Computed values

RbMnAuS2 in Cmme
functional: r²SCAN+rVV10
average Bader volume of Rb: 27.1 Å3
average Bader volume of Mn: 12.5 Å3
average Bader volume of Au: 24.3 Å3
average Bader volume of S: 27.8 Å3